DFT results

ZrTh3Sr4N8 (R-3m, #166) was studied in r²SCAN shifted to the HSE06 gap, where its long-wavelength limit of the optical refractive index n∞ equals 2.64, its electronic contribution to the dielectric constant equals 6.99, its index of refraction n for 589 nm light equals 2.93, its long-wavelength Δn equals 0.190, its birefringence (λ = 589 nm) equals 0.022 and its photon energy hν at the 1 per micron onset of direct absorption equals 1.51 eV.

Within HSE06, Mn2CuSrSe4 (Cmcm, #63) is found to have a calculated band-gap energy of 0.00 eV.

Within r²SCAN+rVV10, KPb2NpBr8 (P2/m) is found to have a net spin moment of 0.33 μB per atom.

Within r2SCAN, Sc3Au2Sn (Cmmm) is found to have a density of states at the Fermi energy including spin-orbit interaction of 0.62 per eV per atom.

Al4InZn3Sr2 (P-4m2, #115) was studied in r2SCAN, where its unscreened plasma energy of the conduction electrons equals 5.12 eV, its minimum unscreened ħω_p over polarizations equals 4.28 eV, its ħω of the lowest plasmon equals 12.13 eV, its absorptance averaged over the solar spectrum in the opaque limit equals 41 %, its daylight transmission at 10 nm thickness equals 20 % and its bandwidth of hyperbolic dispersion equals 0.00 eV.

Within r²SCAN+rVV10, Sr5TeSe4 (I4/m) is found to have a modulus of elasticity in shear of 28.9 GPa, an E of 71.2 GPa, a Poisson's ratio ν of 0.23, a crystal density of 4.61 g/cm3, a bulk modulus (K) of 44.2 GPa and an A^U of 0.74.

Within r2SCAN, CuAg2GeSe4 (I-4, #82) is found to have a reflectivity at 450 nm of 20 %, a reflectivity at 550 nm of 23 %, a reflectivity at 633 nm of 23 % and a reflectivity at 650 nm of 24 %.

Within r2SCAN, AlSrLiF6 (P21/c, #14) is found to have a mean Li Bader volume of 3.1 Å^3, a mean Sr Bader volume of 16.5 Å^3, a mean Al Bader volume of 3.0 Å^3 and a mean F Bader volume of 14.1 Å^3.